Simulation summary

[DFT (r2SCAN)] interstitial Cl in amorphous In-Ga-O with an In/Ga atomic ratio of 2/1, site average (remark: a learned potential made the glass; not checked against measurements; a lower hop is often missed; one hop doesn't show how mobile it is; the sites that gave a value needn't be typical): lowest barrier to a single site-to-site hop of Cl, q = -1 = 1.33 eV